Calculated properties

With GGA-PBEsol, we obtain for Ir3 W2 Zn1 [P4/mmm] a N(E) within ~0.2 eV of EF of 0.471 states/eV per atom.
With r²SCAN, we obtain for N5 Nb4 Ta1 [R3̄m] (pressure: 1.5 GPa) a N(E) within ~0.2 eV of EF of 0.453 states/eV per atom.
With r²SCAN, we obtain for In1 Nb6 Ti1 [Amm2] a N(E) within ~0.2 eV of EF of 0.903 states/eV per atom.
With r²SCAN, we obtain for C1 N1 P2 Sc3 Si1 [Pm] a N(E) within ~0.2 eV of EF of 0.043 states/eV per atom.